We ran PBEsol on W2MoTaN4 in P3m1 (-3.6% uniaxial strain along [1-100]) and found that its volume is 9.9 Å³/atom.
When Sr3Hf2ZrO9 in P4/mmm is calculated with SevenNet-0 (machine-learned potential), the volume is 14.4 Å³/atom.
We ran SevenNet-0 (machine-learned potential) on zinc-blende SiGe in F-43m and found that its volume is 21.9 Å³/atom.
We ran PBEsol on RuCoNi in Cm and found that its volume is 11.5 Å³/atom.
When TaVCrC in P-3m1 is calculated with PET-OMat-S (machine-learned potential), the volume is 12.7 Å³/atom.
We ran PBE on Sc$_{3}$V$_{3}$Bi$_{2}$ in Amm2 (P = 2 GPa) (remark: doubtful) and found that its volume is 19.6 Å³/atom.
We ran PBEsol on SrCaGaTaO$_{6}$ in I-4 (biaxially strained by +1.2% in the (001) plane) and found that its volume is 12.0 Å³/atom.
When Ga$_{2}$AlSb$_{3}$ in I-4m2 is calculated with PBEsol, the volume is 28.8 Å³/atom.